Crystal  Case  Method  Remark  Polar displacement at the film center normalized to the bulk value (along the bulk polar direction) [%]  Magnitude of the in-plane cation–anion polar displacement at the film center [angstrom]  mid-film polar displacement δ_z (cations relative to anions, z toward the positive face) [angstrom]
unsupported w-ZnO(0001) film (P6_3mc, 10 cation layers)  2×2, +1 O²⁻ on the positive face and −1 O²⁻ on the negative face, per 36 Å² cell  r2SCAN+rVV10  not checked against measurements; the relaxation didn't fully converge  102  0.001  0.636